Computed values

Calculations on AuLa5Te4 (space group No. 87) with r²SCAN+rVV10 yield a reflectivity at 450 nm of 23 %, a reflectivity at 550 nm of 18 %, a reflectivity at 633 nm of 27 % and a reflectivity at 650 nm of 31 %. With r²SCAN+rVV10, we obtain for C10H24Cl3CuN (space group No. 2) an abs(CQ) for Cu of 41.9 MHz and a frequency of the uppermost Cu NQR line of 21.0 MHz. With DFT-r2SCAN, we obtain for Sc4O (space group Pm-3m) an average Bader charge of Sc of 0.40 e and an average Bader charge of O of -1.61 e. Calculations on Li2Fr2SiO4 (space group No. 2) with DFT-r2SCAN yield a calculated energy gap of 3.86 eV. Calculations on ZnPdLu (space group No. 189) with DFT-r2SCAN yield an elastic stiffness constant C11 of 144 GPa, an elastic stiffness constant C12 of 83.2 GPa, an elastic stiffness constant C13 of 93.5 GPa, an elastic stiffness constant C33 of 116 GPa and an elastic stiffness constant C44 of 32.1 GPa. Calculations on Pt6RhFe (space group No. 123) with DFT-r2SCAN yield an atomic volume of 14.8 A^3/atom. With r²SCAN+rVV10, we obtain for SrIrSb (space group C2/m) a closest Ir–Sb contact distance of 2.57 Å and a closest Sr–Ir contact distance of 3.07 Å. Calculations on Al2CuSe4 (space group No. 111) with DFT-r2SCAN yield an imaginary part of the interband dielectric function at 0.5 eV of 7.0, an imaginary part of the interband dielectric function at 0.75 eV of 3.4, an imaginary part of the interband dielectric function at 1 eV of 1.6, an imaginary part of the interband dielectric function at 1.25 eV of 0.97, an imaginary part of the interband dielectric function at 1.5 eV of 1.9 and an imaginary part of the interband dielectric function at 2 eV of 1.4. With r²SCAN+SOC, we obtain for NbInBi2O7 (space group No. 74) a SOC-induced valence-band spin splitting of 0.00 meV, an α (VB spin splitting) of 0.00 eV Å, a spin splitting of the conduction band of 0.00 meV and a conduction-band spin-splitting coefficient α of 0.00 eV Å. With r²SCAN+SOC, we obtain for IrP3O9 (space group No. 9) a SOC-induced valence-band spin splitting of 5 meV, a spin splitting of the conduction band of 12 meV and a conduction-band spin-splitting coefficient α of 0.15 eV Å. Calculations on Y2Pd2In (space group C2/c) with DFT-r2SCAN yield an imaginary part of the interband dielectric function at 3 eV of 6.9 and an imaginary part of the interband dielectric function at 5 eV of 7.3. With DFT-r2SCAN, we obtain for In2NiBa8 (space group No. 12) a closest Ba–Ni contact distance of 3.05 Å and a closest Ba–In contact distance of 3.56 Å. With DFT-r2SCAN, we obtain for MgYSi2 (space group No. 62) a n(Y 4d) per atom summed over filled states of 2.4, an occupied Y 4d band centre relative to EF of -2.71 eV, a n(Si 3p) per atom summed over filled states of 3.3 and an occupied Si 3p band centre relative to EF of -3.82 eV. With DFT-r2SCAN, we obtain for Rh4La3Sb4 (space group No. 71) a formation energy per atom of -1.02 eV per atom. Calculations on W3NbTe6Se2 (space group No. 25) with r²SCAN+rVV10 yield a Fermi-level density of states g(EF) in the presence of SOC of 0.28 per eV per atom. With DFT-r2SCAN, we obtain for Ru5CuAl6 (space group Immm) a n(Ru 4d) per atom summed over filled states of 7.7, an occupied Ru 4d band centre relative to EF of -2.12 eV, a n(Cu 3d) per atom summed over filled states of 9.7, an occupied Cu 3d band centre relative to EF of -3.44 eV, a n(Al 3p) per atom summed over filled states of 2.0 and an occupied Al 3p band centre relative to EF of -3.82 eV.